Hg2 S3 Se3 Zn4 (P3m1, No. 156), uniaxial strain ∥ [0001]: +2%, transverse dimensions constant
functional: DD-r²SCANH
theoretical minimum direct band gap: 1.631 eV

Se1 Sr3 Te2 (Immm, No. 71)
functional: PET-OMat-S (machine-learned potential)
average volume per atom: 35.8 A^3/atom